Computed values

| crystal | symmetry | system | theory | remark | Si–Si distance for the most elongated Si–Si neighbor pair under 21% shear strain [angstrom] | Si–Si distance for the most elongated Si–Si neighbor pair under 24.5% shear strain [angstrom] | Si–Si distance for the most elongated Si–Si neighbor pair under 28% shear strain [angstrom] | Si–Si distance for the most elongated Si–Si neighbor pair under 31.5% shear strain [angstrom] | Si–Si distance for the most elongated Si–Si neighbor pair under 33.2% shear strain [angstrom] | Si–Si distance for the most elongated Si–Si neighbor pair under 35% shear strain [angstrom] |
|---|---|---|---|---|---|---|---|---|---|---|
| CoSi2 | Fm-3m | fluorite-type structure, in shear on (111) along [11-2], other stresses relaxed | DFT (r2SCAN) | past the first instability in r2SCAN | 2.995 | 3.112 | 3.230 | 3.349 | 3.407 | 3.467 |